non-crystalline In–Ga–Zn oxide with [In]:[Ga]:[Zn] = 4:2:3, Ga atom (bonded to 4 O; 3.16 Å from the defect) at an O vacancy holding one H (charge +1; as H on metal; the missing O was bonded to 1 In, 1 Ga and 1 Zn; nearest metals Ga at 2.0 Å, Zn at 2.0 Å, In at 2.2 Å, In at 3.2 Å and In at 3.3 Å) by r²SCAN (remark: such values missed their lab check; a learned potential made the glass; includes a lasting rearrangement of the glass) → ⁷¹Ga C_Q -6.3 MHz, asymmetry η_Q of the quadrupole coupling tensor 0.32
amorphous In-Ga-Zn oxide (In:Ga:Zn = 2:1:1), Ga atom (with a share of the trapped electrons; neighbours O at 1.85, 1.87 and 1.96 Å; nearest metal In at 2.74 Å; 3.33 Å from the defect) at interstitial H (charge -1; as a hydroxyl; nearest metals In at 2.5 Å, In at 2.7 Å, Zn at 2.7 Å, In at 2.8 Å and Ga at 3.0 Å) by LAK on r²SCAN geometries (remark: such values missed their lab check; a learned potential made the glass; metals trap two of the electrons, and in HSE06 such forms are almost never as stable as charge +1; includes a lasting rearrangement of the glass; the sign means little, as η is near 1) → ⁷¹Ga C_Q -17.2 MHz, asymmetry η_Q of the quadrupole coupling tensor 0.89
amorphous InGaZnO4 quenched at 270 K/ps, Ga atom (neighbours O at 1.85, 1.86, 1.86 and 1.93 Å; nearest metal In at 3.05 Å; 2.41 Å from the defect) at an O vacancy (charge +2; the missing O was bonded to 1 In and 2 Ga; nearest metals Ga at 2.1 Å, In at 2.2 Å, Ga at 2.4 Å, Zn at 3.0 Å and Ga at 3.0 Å) by r²SCAN (remark: such values missed their lab check; a learned potential made the glass; includes a lasting rearrangement of the glass) → ⁷¹Ga C_Q 33.1 MHz, asymmetry η_Q of the quadrupole coupling tensor 0.17
Ga2O3 in the amorphous phase, Ga atom (bonded to 4 O at 1.82 to 1.83 Å), defect-free, melt-quenched sample 3 by HSE06 on r²SCAN geometries (remark: such values missed their lab check; a learned potential made the glass) → ⁷¹Ga C_Q -7.8 MHz
non-crystalline In–Ga–Zn oxide with [In]:[Ga]:[Zn] = 3:2:1, Ga atom (bonded to 4 O at 1.81 to 1.94 Å), defect-free, melt-quenched sample 1 by r²SCAN (remark: such values missed their lab check; a learned potential made the glass) → ⁷¹Ga C_Q -22.6 MHz, asymmetry η_Q of the quadrupole coupling tensor 0.34
amorphous GaZnO_x (Ga/Zn = 5/1), Ga atom (bonded to 5 O at 1.89 to 2.13 Å), defect-free, melt-quenched sample 1 by HSE06 on r²SCAN geometries (remark: such values missed their lab check; a learned potential made the glass) → ⁷¹Ga C_Q -18.3 MHz
amorphous InGaO_x (In/Ga = 1/5), Ga atom (bonded to 6 O at 1.92 to 2.06 Å), defect-free, melt-quenched sample 2 by HSE06 on r²SCAN geometries (remark: such values missed their lab check; a learned potential made the glass) → ⁷¹Ga C_Q 10.6 MHz
amorphous In-Ga oxide (In:Ga = 2:1), Ga atom (bonded to 4 O; 3.95 Å from the defect) at an O vacancy (charge 0; the missing O was bonded to 3 In and 1 Ga; nearest metals In at 1.7 Å, In at 2.0 Å, Ga at 2.2 Å, In at 2.7 Å and Ga at 3.3 Å) by HSE06 on r²SCAN geometries (remark: such values missed their lab check; a learned potential made the glass; includes a lasting rearrangement of the glass) → ⁷¹Ga C_Q -14.6 MHz
amorphous Ga-Zn oxide (Ga:Zn = 2:1), Ga atom (bonded to 6 O; to 5 O without the defect; 3.82 Å from the defect) at an O vacancy holding one H (charge -1; as H on metal; the missing O was bonded to 2 Ga and 1 Zn; nearest metals Ga at 1.4 Å, Zn at 1.5 Å, Ga at 2.1 Å, Zn at 3.1 Å and Ga at 3.3 Å) by HSE06 on r²SCAN geometries (remark: such values missed their lab check; a learned potential made the glass; metals trap two of the electrons, and in HSE06 such forms are almost never as stable as charge +1) → ⁷¹Ga C_Q 13.1 MHz
non-crystalline In–Ga–Zn oxide with [In]:[Ga]:[Zn] = 2:1:2, Ga atom (bonded to 4 O at 1.81 to 1.95 Å), defect-free, melt-quenched sample 4 by r²SCAN with semicore states (remark: such values missed their lab check; a learned potential made the glass) → ⁷¹Ga C_Q 23.0 MHz
amorphous GaZnO_x (Ga/Zn = 1/1), Ga atom (bonded to 4 O; 1.79 Å from the defect) at an O vacancy (charge +2; the missing O was bonded to 1 Ga and 2 Zn; nearest metals Ga at 1.8 Å, Zn at 2.1 Å, Zn at 2.2 Å, Ga at 3.2 Å and Zn at 3.5 Å) by HSE06 on r²SCAN geometries (remark: such values missed their lab check; a learned potential made the glass; the sign means little, as η is near 1) → ⁷¹Ga C_Q 29.9 MHz
non-crystalline In–Ga–Zn oxide with [In]:[Ga]:[Zn] = 3:1:2, Ga atom (with a share of the trapped electrons; neighbours O at 1.82, 1.94 and 1.96 Å; nearest metal Zn at 2.42 Å; 1.76 Å from the defect) at an O vacancy (charge 0; the missing O was bonded to 1 In, 1 Ga and 2 Zn; nearest metals Ga at 1.8 Å, Zn at 1.9 Å, Zn at 2.4 Å, In at 2.5 Å and In at 3.4 Å) by r²SCAN (remark: such values missed their lab check; a learned potential made the glass) → ⁷¹Ga C_Q 19.9 MHz, asymmetry η_Q of the quadrupole coupling tensor 0.60
non-crystalline In–Ga–Zn oxide with [In]:[Ga]:[Zn] = 1:3:2, Ga atom (bonded to 5 O; 3.91 Å from the defect) at an O vacancy holding two H (charge 0; as two H on metals; the missing O was bonded to 2 Ga and 1 Zn; nearest metals Ga at 1.7 Å, Zn at 2.0 Å, Ga at 2.0 Å, Ga at 3.1 Å and In at 3.4 Å) by LAK on r²SCAN geometries (remark: such values missed their lab check; a learned potential made the glass) → ⁷¹Ga C_Q 9.0 MHz
amorphous In-Ga-Zn oxide (In:Ga:Zn = 1:2:1), Ga atom (neighbours O at 1.79, 1.80, 1.85 and 1.89 Å; nearest metal Ga at 2.90 Å; 2.4 Å from the defect) at interstitial H (charge +1; as a hydroxyl; nearest metals Ga at 2.4 Å, In at 2.6 Å, In at 2.7 Å, In at 2.9 Å and In at 3.0 Å) by r²SCAN (remark: such values missed their lab check; a learned potential made the glass) → ⁷¹Ga C_Q 19.1 MHz, asymmetry η_Q of the quadrupole coupling tensor 0.35
amorphous InGaO_x (In/Ga = 1/2), Ga atom (bonded to 4 O; to 5 O without the defect; 3.67 Å from the defect) at an O vacancy holding two H (charge +2; as one H on metal and a hydroxyl; the missing O was bonded to 4 Ga; nearest metals Ga at 1.8 Å, Ga at 2.0 Å, Ga at 2.2 Å, Ga at 2.2 Å and Ga at 3.3 Å) by r²SCAN (remark: such values missed their lab check; a learned potential made the glass) → ⁷¹Ga C_Q -11.3 MHz, asymmetry η_Q of the quadrupole coupling tensor 0.48
amorphous In-Ga oxide (In:Ga = 1:1), Ga atom (with a share of the trapped electrons; neighbours O at 1.86, 1.90 and 1.99 Å; nearest metal In at 2.55 Å; 1.61 Å from the defect) at an O vacancy (charge 0; the missing O was bonded to 1 In and 2 Ga; nearest metals Ga at 1.6 Å, In at 2.2 Å, Ga at 3.1 Å, Ga at 3.7 Å and In at 3.8 Å) by r²SCAN (remark: such values missed their lab check; a learned potential made the glass) → ⁷¹Ga C_Q -23.9 MHz, asymmetry η_Q of the quadrupole coupling tensor 0.56
amorphous In-Ga-Zn oxide (In:Ga:Zn = 2:3:1), Ga atom (bonded to 4 O; 3.98 Å from the defect) at interstitial H (charge -1; as H on metal; nearest metals Ga at 1.8 Å, In at 2.0 Å, Ga at 2.8 Å, Ga at 3.0 Å and Ga at 3.2 Å) by r²SCAN (remark: such values missed their lab check; a learned potential made the glass; usually not the lowest form at this charge) → ⁷¹Ga C_Q -28.4 MHz, asymmetry η_Q of the quadrupole coupling tensor 0.76
non-crystalline In–Ga–Zn oxide with [In]:[Ga]:[Zn] = 4:1:1, Ga atom (bonded to 5 O; 2.70 Å from the defect) at interstitial H (charge +1; as a hydroxyl; nearest metals In at 2.7 Å, Ga at 2.7 Å, In at 2.7 Å, In at 2.8 Å and In at 2.9 Å) by HSE06 on r²SCAN geometries (remark: such values missed their lab check; a learned potential made the glass) → ⁷¹Ga C_Q -16.1 MHz
amorphous GaZnO_x (Ga/Zn = 1/5), Ga atom (bonded to 4 O at 1.83 to 1.89 Å) (the higher in coupling of 2 such), defect-free, melt-quenched sample 2 by HSE06 on r²SCAN geometries (remark: such values missed their lab check; a learned potential made the glass) → ⁷¹Ga C_Q 21.8 MHz